Calculated properties

At the PBEsol level, a 4-atom rhenium cluster adsorbed on the α-cristobalite SiO2(101) surface bearing 2.4 trimethylsiloxy and 2.4 OH groups per nm² (putative global minimum, unreacted with the surface) (remark: the same calculation in r2SCAN+rVV10 missed its lab check; may include a change of the surface itself; an atom lies within the surface; a lower flat form between the capping groups may have been missed; rests on an intact structure that is metastable against reacting with the surface; a cluster changed between flat and heaped in this method; the flat form may be barely stable, or a saddle; the flat form isn't level) shows an energy per atom relative to the bulk metal of 4.35 eV, an average binding energy per atom of the supported cluster, free-atom reference (positive = bound) of 4.44 eV and a reaction energy for dissociation into adsorbed fragments of 2 and 2 atoms of 6.00 eV.